{"formula": "tetragonal Cd₃Zn₂Sn", "sg": "P4/mmm", "xc": "BEEF-vdW", "volume [Å³ per atom]": 22}